{"compound": "Bi3SbSe2Te4", "space_group": "R3m", "method": "rVV10", "remark": "doubtful: the gap is so narrow that the bands may be inverted", "hole effective mass m_h* harmonically averaged over directions [m_e]": 0.118}
{"compound": "Al2AuAgO4", "space_group": "P-6m2", "system": "under 5 GPa", "method": "DFT (PBEsol)", "cell volume per atom [Å^3/atom]": 10.7}
{"compound": "Ga4Ir2Sc", "space_group": "R-3m", "method": "vdW-DF3-opt2", "cell volume per atom [Å^3/atom]": 16.1}
{"compound": "PdMo", "space_group": "Pmma", "method": "r2SCAN meta-GGA", "cell volume per atom [Å^3/atom]": 15.0}
{"compound": "TiSe2", "space_group": "P63mc", "system": "+1.6% biaxial strain in the (0001) plane, other dimensions held", "method": "r2SCAN meta-GGA", "density of states within about 0.2 eV of the Fermi energy [states/eV per atom]": 0.239}
{"compound": "TaYN2O", "space_group": "Pmc21", "method": "HSE06 hybrid DFT", "calculated density [g/cm^3]": 8.316, "average nearest-neighbor distance [Å]": 2.024, "cell parameter a [Å]": 3.948, "lattice parameter b [Å]": 5.556, "unit-cell parameter c [Å]": 5.714, "average distance from the Y site to its 6 nearest neighbors [Å]": 2.444}
{"compound": "Rh5Mg", "space_group": "R32", "system": "under 12 GPa", "method": "DFT-LDA", "cell volume per atom [Å^3/atom]": 13.0}
{"compound": "Be3HgS3Se", "space_group": "R3m", "system": "+1% axial strain in the [11-20] direction", "method": "DFT (PBEsol)", "remark": "doubtful", "static ε_r": 10.6}
{"compound": "Ba4PI2Br3", "space_group": "Cm", "method": "PET-OMat-S (machine-learned potential)", "cell volume per atom [Å^3/atom]": 45.6}
{"compound": "Hg5S2Se2Te", "space_group": "I-4m2", "method": "r2SCAN meta-GGA", "cell volume per atom [Å^3/atom]": 29.2}
{"compound": "Sr2Bi2O7", "space_group": "Imma", "method": "HSE06 hybrid DFT", "theoretical direct band gap [eV]": 1.926}
{"compound": "Sc4HfTiIn6", "space_group": "I4/mmm", "system": "+0.75% biaxial strain in the (001) plane", "method": "HSE06 hybrid DFT", "net magnetic moment μ [μB/atom]": 0.07}